Computed values

When an isolated In⁰–Au⁰ atom pair (different orbitals for different spins, lowest state found) is calculated with scalar-relativistic r2SCAN, the S² expectation value at an internuclear distance of 1.5 Å is 0.00, the S² expectation value at an internuclear distance of 1.6 Å is 0.00, the S² expectation value at an internuclear distance of 1.8 Å is 0.00, the S² expectation value at an internuclear distance of 2 Å is 0.00, the S² expectation value at an internuclear distance of 2.2 Å is 0.00 and the S² expectation value at an internuclear distance of 2.4 Å is 0.00.
We ran RPBE-D3//r2SCAN+rVV10 on SO2 adsorbed on amorphous SiO2 with 4.1 OH per nm² (coverage 0.69 per nm², reacted: 1 of its O on 1 Si, its S on 1 O, inserted into a surface bond, and in the surface 1 Si-O bond opened) (remark: the same calculation in r2SCAN+rVV10 missed its lab check; one small patch, and a learned potential made the glass; the surface is metastable, as it has a lower form; other products may be lower) and found that its adsorption energy of the reacted state relative to the gas-phase molecule (negative if exothermic) is -0.53 eV.